Simulation summary

chalcopyrite MgGeAs2, substitutional Co on the Ge site, 1/10 substitution; r2SCAN+rVV10; net spin moment of the cell 3 μB; largest spin moment on one atom 2.033 μB